First-principles data

formula	case	theory	remark	segregation energy from a substitutional site in bulk CuAl2 (negative if bound) [eV]
Ru substituting for Al at the (112)[1-10] symmetric tilt grain boundary in θ-CuAl2	substituting for Al 0.3 Å from the boundary plane, one solute atom per 0.83 nm²	r2SCAN	not checked against measurements; it has split into two defects; the solute relaxes over 1 Å off that site	-1.46